Ba₂CaRuS₆ (I4/m, No. 87)
functional: DFT (PBEsol)
mean atomic volume: 23 Å³/atom